* TaRhAl2 in P4/mmm: PET-MAD-S 1.6 (machine-learned potential) shear modulus (Hill average) 88.13 GPa, Young's modulus (Hill average) 226.7 GPa, elastic constant C11 312.1 GPa, elastic constant C12 95.30 GPa, elastic constant C13 128.8 GPa, elastic constant C33 260.2 GPa
* rhombohedral As2 B4 P1 Sb1 in R3m: PET-MAD-S 1.6 (machine-learned potential) shear modulus (Hill average) 112.5 GPa, Young's modulus (Hill average) 262.9 GPa, elastic constant C11 293.6 GPa, elastic constant C12 61.60 GPa, elastic constant C13 37.60 GPa, elastic constant C33 328.8 GPa
* hexagonal Ge3 Y2 Zn6 in P-62m: PET-MAD-S 1.6 (machine-learned potential) shear modulus (Hill average) 40.65 GPa, Young's modulus (Hill average) 105.4 GPa, elastic constant C11 143.8 GPa, elastic constant C12 66.11 GPa, elastic constant C13 50.61 GPa, elastic constant C33 153.7 GPa
* tetragonal Co1 Cr8 in I4/mmm: MEAM (force field) shear modulus (Hill average) 103.8 GPa, Young's modulus (Hill average) 262.9 GPa, elastic constant C11 294.6 GPa, elastic constant C12 128.8 GPa, elastic constant C13 124.7 GPa, elastic constant C33 346.0 GPa
* orthorhombic Ca2 Ir1 Nb4 Pt3 in Amm2: PET-OMAD-S (machine-learned potential) (remark: doubtful: it relaxed to a cell whose proportions differ from the given one's by over 8%) shear modulus (Hill average) 37.11 GPa, Young's modulus (Hill average) 102.2 GPa, highest zone-centre vibration of the computed cell 267.9 cm⁻¹, energy of mixing from CaNb2Ir2 and CaNb2Pt2 in the I4/mmm structure 24.54 meV/atom, Poisson's ratio (Hill average) 0.377, longitudinal speed of sound in a polycrystal 4.364 km/s
* tetragonal Ag1 Au1 Ba4 N2 Rh2 in I4/mmm: PET-OMat-S (machine-learned potential) shear modulus (Hill average) 26.60 GPa, Young's modulus (Hill average) 68.84 GPa, highest zone-centre vibration of the computed cell 704.2 cm⁻¹, energy of mixing from Ba2RhAgN and Ba2RhAuN in the P4/mmm structure 0.015 meV/atom, Poisson's ratio (Hill average) 0.294, longitudinal speed of sound in a polycrystal 3.614 km/s
* monoclinic Al1 Ni3 Pd3 Pt1 in C2/c: EAM (force field) shear modulus (Hill average) 49.81 GPa, Young's modulus (Hill average) 135.4 GPa, highest zone-centre vibration of the computed cell 313.1 cm⁻¹, energy of mixing from Pt4Pd3Al and Ni4Pd3Al in the I4/mmm structure -9.960 meV/atom, Poisson's ratio (Hill average) 0.359, longitudinal speed of sound in a polycrystal 4.545 km/s
* GaAlNP in P3m1: DFT (PBEsol) shear modulus (Hill average) 51.11 GPa, Young's modulus (Hill average) 132.7 GPa, elastic constant C11 163.9 GPa, elastic constant C12 80.21 GPa, elastic constant C13 62.37 GPa, elastic constant C33 261.7 GPa